DFT results

a-InZnO (In:Zn = 2:1), O atom (bonded to 3 In and 1 Zn at 2.01 to 2.22 Å), defect-free, melt-quenched sample 5; HSE06 on r²SCAN geometries (remark: such values missed their lab check; a learned potential made the glass; the sign means little, as η is near 1); quadrupole coupling C_Q of ¹⁷O: -1.93 MHz
elementary step SiH3Cl(ads) → SiH3(ads) + Cl(ads) on NiSi(111) terminated by both Ni and Si, at a 1-dimethylamino-2-propoxide precoverage of 1.9 nm⁻², 1.54 nm² cell, dmap: 1-dimethylamino-2-propoxide; rev-vdW-DF2 (remark: the layer has a lower arrangement that the search missed; the barrier may be too low, as DFT didn't follow the whole path); Si-Cl distance in the transition state (breaking bond): 3.55 Å; magnitude of the transition state's imaginary frequency (rigid slab): 35 cm-1; net Bader charge on the adsorbate in the transition state: -0.68 e; zero-point correction to the forward barrier: -0.01 eV
amorphous phase of La2Si2O7, reaction La-O + H2 → La-H + H-O of one molecule with one La-O bond, at one 2.36 Å bond picked for a low transition state and for a low product, with the attacked La bonded to 7 O, and the leaving O to 3 La at angles of 109° and 110° to the bond, before the molecule comes; r²SCAN+rVV10 (remark: a learned potential made the glass); Bader charge of the attacked La: 2.18 e; Bader charge of the leaving O: -1.33 e
monoclinic hafnium(IV) oxide, Nb substitutional on Hf adjacent to a Hf vacancy defect (Nb_Hf–v_Hf), in the q = -3 charge state; r²SCAN; Bader charge of O (one atom 1.3 Å from the defect's centre): -1.10 e; Bader charge of O (one atom 1.4 Å from the defect's centre): -1.10 e; Bader charge of O (mean over 2 atoms 2.5 Å from the defect's centre): -1.23 e; Bader charge of O (one atom 2.7 Å from the defect's centre): -1.36 e; Bader charge of O (one atom 2.8 Å from the defect's centre): -1.27 e; Bader charge of O (one atom 3.2 Å from the defect's centre): -1.30 e
(0001)-oriented β-Si3N4 with 6.0 NH2 and 6.0 NH surface species per nm², band of the antisymmetric N-H stretch of weakly hydrogen-bonded NH2 bonded to Hf and Si (one mode per cell) at the reacting site after the step N-Hf(NH2)(NEtMe)2* + NH3 → N-Hf(NH2)2(NEtMe)* + HNEtMe (earlier: Hf(NEtMe)4 binds at N-H and loses NEtMe as HNEtMe, then NH3 replaces the grafted group's NEtMe with NH2, releasing HNEtMe), cell area 1.5 nm²; rev-vdW-DF2 (remark: the product may have lower forms); mean length of the stretching bonds: 1.026 Å
wurtzite ZnS alloyed with Mg at 4.17% of the cation sites, fully relaxed, single Zn46Mg2S48 SQS, single domain; HSE (remark: not checked against measurements); piezoelectric constant d33: 2.1 pm/V; piezoelectric constant d31: -1.3 pm/V; piezoelectric constant d15: -3.6 pm/V; piezoelectric constant d33,f of a clamped film (along c): 1.26 pm/V
H3PO4-mediated Si–O bond scission in the SiO2 model cluster Si(OH)2F-OSi(OH)3 in water, cluster-continuum, 1 added explicit waters, etchant at 1 M, addition–elimination via an adduct; ωB97M-V/C-PCM//B3LYP-D4 (remark: this method missed its lab check); Gibbs energy barrier at 25 °C (largest rise from the reactants or any minimum reached first): 56.5 kJ/mol; log10 of the Eyring rate per bond in s⁻¹ (25 °C, 1 mol/L of etchant): 2.9
V_O in a-Sn-Zn-O (Sn:Zn = 1:2), site mean, EF set to the CBM, μ = ½E(O2); HSE (remark: a learned potential made the glass; not checked against measurements); formation energy (charge +2): 3.20 eV
pristine TiN(100), C atom (bonded to 3 H and C; 2.8 Å above the adsorbate-free surface's top heavy atom; one of 2 alike) of intact adsorbed tBuCOOH, surface concentration Γ = 0.86 nm⁻²; r²SCAN ΔSCF on r²SCAN+rVV10 geometries (remark: not checked against measurements; at best metastable, as a reacted form is lower; the hole is probably overscreened in this small cell); core-level C 1s binding-energy shift (relative to C bonded to 3 H and C in gaseous tBuCOOH, a mean over 3 such atoms, after adding the adsorbate-free surface's work function): -1.99 eV; final-state (screening) part of the C 1s shift (relative to C bonded to 3 H and C in gaseous tBuCOOH, a mean over 3 such atoms, after adding the adsorbate-free surface's work function): -1.98 eV
ZB gallium monoarsenide, Si substitutional on As adjacent to a Si substitutional on As (Si_As–Si_As), lowest-energy structure taken separately for each charge; r²SCAN (remark: the pair may not be bound); transition level above valence band (-1/-2): 0.25 eV; pressure coefficient of the transition level's height above the valence band (-1/-2): 6 meV/GPa; pressure coefficient of the transition level's depth below the conduction band (-1/-2): 105 meV/GPa
reaction Ir(C2H4)2(acac)(g) → Ir(s) + C2H4(g) + 5/2 C2H2(g) + 2 CO(g) + 3 H2(g), acac: acetylacetonate; rev-vdW-DF2 (remark: this method missed its lab check, putting depositions too far uphill); electronic reaction energy: 8.60 eV; reaction free energy with each gas at 1 bar (200 °C): 2.30 eV; reaction free energy with each gas at 1 bar (300 °C): 1.20 eV; reaction free energy with each gas at 1 bar (400 °C): 0.10 eV
bare Cu(111), C atom (bonded to 2 H, N and C; one of 4 alike) of intact adsorbed Zr(NEtMe)4, coverage 0.67 per nm²; r²SCAN+rVV10; shortest bond length C-H: 1.10 Å; longest bond length C-H: 1.11 Å; bond length C-N: 1.45 Å; bond length C-C: 1.51 Å; height above the adsorbate-free surface's top heavy atom: 3.3 Å
amorphous In-Ga-Zn oxide (In:Ga:Zn = 3:1:1), In atom (with a share of the trapped electrons; neighbours O at 2.15, 2.18, 2.24 and 2.26 Å; nearest metal Zn at 2.68 Å; 3.42 Å from the defect) at interstitial H (charge -1; as a hydroxyl; nearest metals In at 2.3 Å, Zn at 2.3 Å, Zn at 2.6 Å, In at 2.7 Å and In at 2.8 Å); HSE06 on r²SCAN geometries (remark: such values missed their lab check, which had only other elements; a learned potential made the glass; it may ionize in a larger cell; metals trap two of the electrons, and in HSE06 such forms are almost never as stable as charge +1); quadrupole coupling C_Q of ¹¹⁵In: 170 MHz; field-gradient asymmetry η: 0.56
clean (110) surface of AlAs, neutral O atom on As's site, 1.36 nm² surface cell; RPBE//r²SCAN+rVV10 (remark: r2SCAN+rVV10 missed its lab check; includes a rearrangement of the surface; the dopant has lost some of that site's bonds); segregation energy from the sixth atomic layer to the top atomic layer (negative if favourable): -1.08 eV; segregation energy from the sixth atomic layer to the second atomic layer (negative if favourable): -0.78 eV; segregation energy from the sixth atomic layer to the third atomic layer (negative if favourable): 0.03 eV; segregation energy from the sixth atomic layer to the fourth atomic layer (negative if favourable): -0.24 eV
O vacancy near the interface of amorphous Al2O3 on bixbyite In2O3(001), 4.1 Å from interface 2 in a-Al2O3, coordinated by 3 Al; HSE (remark: one site in one model; one charge is only metastable; a nearby site is lower; a lower state of another sort isn't counted; not converged with the cell's size; a lower structure may be missing; this method missed its lab check; includes rebonding); mass-weighted displacement ΔQ between the charge states (+2/0): 10.6 amu^½ Å
rhodium monosilicide (RhSi) (Pnma, no. 62), migration of the Cl interstitial, stable site: Cl on an Si site with the Si kicked out, topmost saddle for [010] hopping, Cl surrounded by 3 Si and 2 Rh, host Si pushed off-site; r²SCAN; Bader charge of Cl: -0.91 e; Bader volume of Cl: 14.7 Å³
a bilayer of MoSSe (Se-Mo-S from the bottom) on MoSSe (S-Mo-Se from the bottom) in AbA BcB stacking, under a vertical pressure of 8 GPa, sites lettered from the bottom, anions in capitals; rev-vdW-DF2 (remark: not checked against measurements); electrostatic potential step (vacuum above minus below): -106.0 mV; interlayer shear mode of rigid layers: 37.2 cm-1; interlayer breathing mode of rigid layers: 64.0 cm-1; splitting of the top two valence bands at K: 140 meV; mean electrostatic potential at the upper layer's atoms minus the lower's: -98.5 mV
Sb_Ge-doped rutile-type GeO2 (P42/mnm) at 6.25% Ge-site occupancy (2.2×10^21 cm^-3), periodic dopants in the neutral charge state, lattice vectors of the r2SCAN-relaxed undoped host, spin-orbit effects omitted; HSE06 on r²SCAN geometries (remark: not checked against measurements); dopant scattering potential for electrons (rms matrix element times cell volume, between states 0.90 Å⁻¹ apart and 1.89 eV from the band edge): 110 eV Å³
Si dangling bond (backed by two C and one N) with added SH near the interface of nitrided SiO2 on 4H-SiC(11-20), distance 0.7 Å from interface 2 into 4H-SiC; HSE (remark: one site in one model; the site was built around H, so may be tight; a lower structure may be missing; not checked against measurements); binding energy (positive if bound) relative to a free SH radical (charge +1 before and after): 0.97 eV; binding energy (positive if bound) relative to a free SH radical (charge 0 before and after): 2.64 eV; binding energy (positive if bound) relative to a free SH radical (Fermi level at the VBM of 4H-SiC): 1.23 eV; binding energy (positive if bound) relative to a free SH radical (Fermi level at mid-gap of 4H-SiC): 2.64 eV; binding energy (positive if bound) relative to a free SH radical (Fermi level at the CBM of 4H-SiC): 2.27 eV
elemental silicon (Si) (Fd-3m, no. 227), interstitial Ti at the 90° Shockley partial, Burgers vector 1/6⟨112⟩, line along ⟨110⟩, glide plane (111), core structure: glide set, with the single-period reconstruction, one defect per 15.4 Å of line; r²SCAN (remark: not checked against measurements); transition level above the bulk valence band (+1/0, at the core): 0.44 eV; transition level above the bulk valence band (+1/0, in the bulk): 0.69 eV
phosphorus vacancy near the heterointerface of pseudomorphic In0.5Ga0.5P grown on GaAs(001), 3.5 Å deep in In0.5Ga0.5P from interface 1, site coordinated by 2 Ga and 2 In; TASK (remark: one site in one model; shallow levels aren't counted; includes a wider rearrangement of the stack); stable charge with the Fermi level at the VBM of GaAs: 1 e; stable charge with the Fermi level at the CBM of GaAs: -3 e
BF3 adsorbed on hydroxylated β-Ga2O3(010) with 5.8 terminal OH and 5.8 bridging OH per nm², non-dissociative adsorption, θ = 0.73 nm⁻²; HSE06-D3//r²SCAN+rVV10 (remark: not checked against measurements; a bond of the surface opens); adsorption energy (negative if bound): -1.45 eV
elementary step SiH4* + Cl* → SiH3* + HCl* on HfSi(210) with Si termination (b < c < a setting); rev-vdW-DF2 (remark: this method missed its lab check; the path's real top is probably higher; only an estimate, as no saddle converged; a reactant or product has no intact minimum); activation barrier from the separately adsorbed reactants: 1.96 eV
SiO2/GaN(1-100) interface, N atom (bonded to 4 Ga at 1.92 to 1.99 Å; 3.3 Å from the defect's centre; 3.5 Å into the GaN from the interface) at an N vacancy (charge -1; 4.4 Å into the GaN from the interface) in a stack; r²SCAN ΔSCF on HSE06 geometries (remark: atoms' shifts narrowly missed their lab check; one small model of the interface); core-level N 1s binding-energy shift (relative to the mean line inside the GaN without the defect): -0.65 eV